Simulation summary

GGA-PBEsol gives HfNiGe (F-43m) a bulk modulus of 158 GPa.
PET-OMAD-S (machine-learned potential) gives BeZn3SeTe3 (Cm) a bulk modulus of 54 GPa.
SevenNet-0 (machine-learned potential) gives RbK2V3Cl18 (Imm2) a bulk modulus of 9 GPa.
PET-MAD-S 1.6 (machine-learned potential) gives Ti3MoN2 (C2/m) a bulk modulus of 209 GPa.
GGA-PBEsol predicts that Mg3RuPd2Ge3 (P-62m) has a bulk modulus of 113 GPa.
GAM predicts that CuAlSTe (Cc) has a bulk modulus of 47 GPa.
EAM (force field) gives Ta2Mo5 (R-3m) a bulk modulus of 242 GPa.
GGA-PBEsol predicts that W3P2N (R32) has a bulk modulus of 284 GPa.
PET-OMat-S (machine-learned potential) predicts that MgPbS2 (C2/m) has a bulk modulus of 58 GPa.
HSE gives Zr5AgSn3 (P63/mcm) a bulk modulus of 118 GPa.
r²SCAN predicts that LaYbSeS2 (Cmc21) has a bulk modulus of 75 GPa.
EAM (force field) gives CoNiCu6Al4 (C2/m) a bulk modulus of 83 GPa.
GGA-PBEsol predicts that Li3CuCl4 (R3m) has a bulk modulus of 32 GPa.
PET-MAD-S 1.6 (machine-learned potential) gives HfZr2Pt3Al3 (Amm2) (remark: doubtful: it relaxed to a cell whose proportions differ from the given one's by over 8%) a bulk modulus of 156 GPa.
PET-OMat-S (machine-learned potential) gives Fe13SnGe2 (P4/mmm) a bulk modulus of 125 GPa.
GGA-PBEsol predicts that Ru2PtNiAl4 (R-3m) has a bulk modulus of 207 GPa.
GGA-PBEsol predicts that RuIr2Co (I-4m2) has a bulk modulus of 351 GPa.
rVV10 gives VTaCSe2 (P3m1) a bulk modulus of 69 GPa.
MACE-MPA-0 (machine-learned potential) gives Ti2Ni2GeSi (Pmc21) a bulk modulus of 160 GPa.
MACE-MPA-0 (machine-learned potential) predicts that ZrNbMo (Imma) has a bulk modulus of 143 GPa.
PET-OMat-S+D3(BJ) (machine-learned potential) predicts that Hf2SSe3 (P2/m) has a bulk modulus of 38 GPa.
GGA-PBEsol predicts that ScTiCu4Al2 (I41/amd) has a bulk modulus of 133 GPa.
GGA-PBEsol gives W2IrRh (I4/mmm) a bulk modulus of 344 GPa.
MACE-MPA-0 (machine-learned potential) gives MgHf2Ti3Ni6 (Immm) a bulk modulus of 124 GPa.
GGA-PBEsol gives Sn3Cu2Ag (R-3c) a bulk modulus of 86 GPa.
GGA-PBEsol gives BaSrCu6O8 (Immm) (remark: doubtful) a bulk modulus of 88 GPa.
DFT-LDA gives Ga4SeS3 (Cm) a bulk modulus of 36 GPa.
rVV10 predicts that Bi2STeCl2 (P3m1) has a bulk modulus of 27 GPa.
MACE-MPA-0 (machine-learned potential) predicts that RhPdAgIn (F-43m) has a bulk modulus of 130 GPa.
SevenNet-l3i5 (machine-learned potential) predicts that Co3Ni5 (P2/m) has a bulk modulus of 215 GPa.
PET-OMat-S (machine-learned potential) predicts that Mn2Fe2Co3Ni9 (Pmm2) has a bulk modulus of 169 GPa.
SevenNet-0+D3(BJ) (machine-learned potential) gives RbK2Nb3O9 (P3m1) a bulk modulus of 119 GPa.